DFT results

MgZnO₂ (space group Pna2₁, #33), temperature: 900, bands: hse06, carriers: electrons, doping: 19; r2SCAN's bands fitted to HSE06's (with spin-orbit coupling); HSE06+SOC band gap of the bands used: 3.87 eV
AgIn₃P₂Te₂ (space group P4̄m2, #115); r2SCAN's bands fitted to HSE06's (with spin-orbit coupling); HSE06+SOC band gap of the bands used: 0.60 eV
InSbS₄ (space group P2/m, #10); r2SCAN's bands fitted to HSE06's (with spin-orbit coupling); HSE06+SOC band gap of the bands used: 1.13 eV
ScB3O6 (space group C2); r2SCAN's bands fitted to HSE06's (with spin-orbit coupling); HSE06+SOC band gap of the bands used: 6.20 eV
B1 scandium nitride; r2SCAN's bands fitted to HSE06's (with spin-orbit coupling); HSE06+SOC band gap of the bands used: 0.89 eV
NaBiGeTe₃ (space group P3m1, #156); r2SCAN's bands fitted to HSE06's (with spin-orbit coupling); HSE06+SOC band gap of the bands used: 0.37 eV
TlGaO₂ (space group Ima2, #46); r2SCAN's bands fitted to HSE06's (with spin-orbit coupling); HSE06+SOC band gap of the bands used: 3.04 eV
chalcopyrite cadmium tin phosphide; r2SCAN's bands fitted to HSE06's (with spin-orbit coupling); HSE06+SOC band gap of the bands used: 1.18 eV
YSb₃Te₆ (space group P2₁/m, #11); r2SCAN's bands fitted to HSE06's (with spin-orbit coupling); HSE06+SOC band gap of the bands used: 0.53 eV
Cu₂CdSiTe₂S₂ (space group Fmm2, #42); r2SCAN's bands fitted to HSE06's (with spin-orbit coupling); HSE06+SOC band gap of the bands used: 1.14 eV
Ga2SiTe (space group I-42d), temperature: 300, bands: hse06, carriers: electrons, doping: 19; r2SCAN's bands fitted to HSE06's (with spin-orbit coupling); HSE06+SOC band gap of the bands used: 1.24 eV
Ba3Rh(CN)3 (space group P63/m); r2SCAN's bands fitted to HSE06's (with spin-orbit coupling); HSE06+SOC band gap of the bands used: 0.97 eV
AgCd₂GaTe₄ (space group I4̄2m, #121); r2SCAN's bands fitted to HSE06's (with spin-orbit coupling); HSE06+SOC band gap of the bands used: 1.31 eV
Mg₄TiN₄ (space group Cmcm, #63), temperature: 900, bands: hse06, carriers: holes, doping: 19; r2SCAN's bands fitted to HSE06's (with spin-orbit coupling); HSE06+SOC band gap of the bands used: 3.11 eV
MgHgSi₂P₄ (space group I4̄, #82); r2SCAN's bands fitted to HSE06's (with spin-orbit coupling); HSE06+SOC band gap of the bands used: 2.20 eV
TaI2Cl2 (space group Immm); r2SCAN's bands fitted to HSE06's (with spin-orbit coupling); HSE06+SOC band gap of the bands used: 1.89 eV
SiTeS (space group P21/c); r2SCAN's bands fitted to HSE06's (with spin-orbit coupling); HSE06+SOC band gap of the bands used: 2.88 eV
Zn₂Si₂SbAs₃ (space group C2, #5); r2SCAN's bands fitted to HSE06's (with spin-orbit coupling); HSE06+SOC band gap of the bands used: 1.29 eV
KAlSb₄ (space group Pnma, #62); r2SCAN's bands fitted to HSE06's (with spin-orbit coupling); HSE06+SOC band gap of the bands used: 0.67 eV
Lu₃CuO₆ (space group P1̄, #2); r2SCAN's bands fitted to HSE06's (with spin-orbit coupling); HSE06+SOC band gap of the bands used: 1.82 eV
Cd₃BeS₄ (space group I4̄2m, #121); r2SCAN's bands fitted to HSE06's (with spin-orbit coupling); HSE06+SOC band gap of the bands used: 2.73 eV
CaIn₂P₂ (space group P6₃/mmc, #194), temperature: 600, bands: hse06, carriers: holes, doping: 19; r2SCAN's bands fitted to HSE06's (with spin-orbit coupling); HSE06+SOC band gap of the bands used: 1.16 eV
β-lithium gallate; r2SCAN's bands fitted to HSE06's (with spin-orbit coupling); HSE06+SOC band gap of the bands used: 5.09 eV
Cu₂HgSiTeS₃ (space group Cm, #8); r2SCAN's bands fitted to HSE06's (with spin-orbit coupling); HSE06+SOC band gap of the bands used: 1.24 eV